Calculated properties

Crystal & Symmetry & Theory & Electron effective mass m* [m_0] \\
\hline
Rb2SeI2Cl4 & I4/m, No. 87 & r2SCAN+rVV10 & 0.36 \\